Computed values

formula, case, functional, remark, initial-state O 1s chemical shift referenced to the substrate signal [eV]
(0001)-oriented hexagonal La2O3 with a hydroxylated surface carrying 10.0 OH sites per nm², "surface O atom (bonded to 3 La, and to Al of the adsorbate; 0.7 Å below the adsorbate-free surface's top heavy atom) beside the adsorbed product of the step O-AlMe(OiPr)* + H2O → O-Al(OH)(OiPr)* + CH4 (earlier: AlMe2(OiPr) monomer binds at O-H and loses Me as CH4), coverage 0.83 per nm²", r²SCAN ΔSCF on r²SCAN+rVV10 geometries, "its lab check passed, but had no case like this; one of several forms of this termination; the surface is metastable, as it has a lower form; the substrate's O line converged slowly; the product may have lower forms", 0.18